With PBE, we obtain for monoclinic ordered W$_{0.375}$Mo$_{0.625}$ in P2/m, monoclinic a volume of 15.9 Å³/atom. Calculations on tetragonal BaCaTi$_{2}$O$_{6}$ in P4/mmm, tetragonal with rVV10 yield a volume of 12.4 Å³/atom.